First-principles data

Formula  Space group  Case  Method  Average outward displacement of the defect's nearest neighbors [Å]  Largest host-atom relaxation distance [Å]
FeIn₂O₄  I4₁/amd  neutral iron-site vacancy (V_Fe), supercell size: 28 atoms  r²SCAN  0.168  0.175